First-principles data

Q: What does r²SCAN+rVV10 give for Ge₂₄Sn₇TcTe₃₂ (R3m, No. 160)?
A: The volume is 28.2 Å³ per atom.

Q: What does r²SCAN+rVV10 give for F₅KSb (P1, No. 1)?
A: The volume is 16.1 Å³ per atom.